formula	space group	functional	result
rhombohedral Sc3Ru4Sb	R-3m	r²SCAN	enthalpy of formation -0.60 eV/atom
tetragonal YTiZn2	P4/mmm	r²SCAN	enthalpy of formation -0.26 eV/atom
orthorhombic Sn3SeS2	Immm	r²SCAN+rVV10	closest Sn–S contact distance 2.88 Å; closest Sn–Se contact distance 2.93 Å
Zr2Ir	Pnma	r²SCAN	real dielectric function ε_1(633 nm) 3.6; imaginary part of the dielectric function at 633 nm 20
tetragonal SrRhPdAs2	I-4m2	r²SCAN	optical absorption per unit volume of a small spherical particle in water between 400 and 700 nm 25 μm²/μm³; optical absorption per unit volume of a small spherical particle in water between 700 and 1350 nm 7.8 μm²/μm³
Zr6TiNb	I4/mmm	r²SCAN	computed VBM–CBM gap 0.00 eV
rhombohedral ScZrB24	R-3m	r²SCAN	CIELAB lightness 60; a* coordinate in CIELAB color space -10; CIELAB b* -12; chroma C* 16
cubic Cs2SeI6	Fm-3m	r²SCAN+rVV10	number of electrons in occupied 5p states per Cs atom 6.0; Cs 5p-band center vs. VBM (occupied states) -7.37 eV; number of electrons in occupied 4p states per Se atom 3.6; number of electrons in occupied 5p states per I atom 5.3; I 5p-band center vs. VBM (occupied states) -1.33 eV
monoclinic KCdCl2F	P21/m	r²SCAN+rVV10	enthalpy of formation -2.09 eV/atom
monoclinic CsHf2Br9	P2/c	r²SCAN with spin–orbit coupling	hole-band spin splitting 0.00 meV; linear spin-splitting coefficient for holes 0.00 eV Å; spin-orbit-induced spin splitting in the conduction band 0.00 meV; spin-splitting strength α in the conduction band 0.00 eV Å
tetragonal Ta3Pd7Au2	I4/mmm	r²SCAN	Fermi-level DOS projected onto Ta 5d orbitals (per eV per Ta atom) 1.00; Fermi-level DOS projected onto Pd 4d orbitals (per eV per Pd atom) 0.14; Fermi-level DOS projected onto Au 5d orbitals (per eV per Au atom) 0.099
triclinic AgTe2F9	P-1	r²SCAN	closest Te–F contact distance 1.88 Å; closest Ag–F contact distance 2.52 Å
orthorhombic GdCuO3	Pnma	r²SCAN	b-axis hole effective mass 2.7 m_e; hole effective mass along c 2.8 m_e; hole eff. mass (a direction) 4.5 m_e
tetragonal K2UWO6	I4/mmm	r²SCAN+U	conduction-band effective mass 2.60 m_e
orthorhombic Ag14ZnSi	Amm2	r²SCAN	mean Bader atomic volume of silver 17.2 Å³; mean Bader atomic volume of zinc 13.7 Å³; mean Bader atomic volume of silicon 17.2 Å³
tetragonal Zr2TaGa2	P4/mbm	r²SCAN	number of electrons in occupied 4d states per Zr atom 3.1; centroid of the occupied Zr 4d PDOS (E_F = 0) -1.57 eV; number of electrons in occupied 5d states per Ta atom 3.8; centroid of the occupied Ta 5d PDOS (E_F = 0) -1.29 eV; number of electrons in occupied 4s states per Ga atom 1.1; centroid of the occupied Ga 4s PDOS (E_F = 0) -6.62 eV